Q: What does r²SCAN+D3(BJ) give for Mo2V2S5Se3 in P1?
A: The lattice constant a is 3.218 Å, the lattice constant b is 5.586 Å and the cell parameter along the c axis is 12.72 Å.

Q: What does DFT (r2SCAN) give for Y2Rh2Zn in C2/c?
A: The lattice constant a is 10.12 Å, the lattice constant b is 5.353 Å, the cell parameter along the c axis is 7.655 Å, the density ρ is 7.502 g/cc, the mean NN distance is 2.675 Å and the angle between the a and c axes of the conventional cell is 106.5 deg.

Task: estimate the DFT (r2SCAN) result for SnGeSi4N8 in Pm.
Answer: lattice constant a 7.824 Å, lattice constant b 3.014 Å and cell parameter along the c axis 7.909 Å

Q: What does DFT (r2SCAN) give for Sc substituting for Zr in Zr4AuAs in P4/mcc (1 in 16)?
A: The lattice constant a is 6.656 Å, the cell parameter along the c axis is 5.555 Å, the ⟨d⟩ from the doped site to its 5 NNs is 2.874 Å and the relative variation of the volume per atom is 0.050 %.